formula; symmetry; case; functional; remark; enthalpy of formation [eV per atom]
HfSiCSn; #156; -; LDA; doubtful: it includes the strain energy of another functional's geometry; 0.38
HfSSe; #10; -; PBE+D3(BJ); -; -1.51
ZrTiGe2 (zirconium titanium germanide); #51; -; optB86b-vdW; doubtful: it includes the strain energy of another functional's geometry; -0.56
Ba2ZrHfO6; P4/mmm; started as Pmmm; PBE; -; -3.34
Sr2TiTaO6 (strontium titanium tantalum oxide); #87; -; PBEsol; -; -3.19
Nb3Al3C5 (niobium aluminum carbide); #194; -; PBEsol; -; -0.32
TiSiCSn; #156; -; PET-OMat-S (machine-learned potential); -; 0.56
Sn2Si4CGe5; P3m1; -; r2SCAN; -; 0.34
ZrNb3Si4 (zirconium niobium silicide); #25; -; PBEsol; -; -0.45
wurtzite SiGe; #186; -; LDA; doubtful: it includes the strain energy of another functional's geometry; 0.02
Pb2CGe; #160; -; r2SCAN; -; 0.96
PbCr2GeO6; #99; -; PBE; doubtful: it includes the strain energy of another functional's geometry; -1.51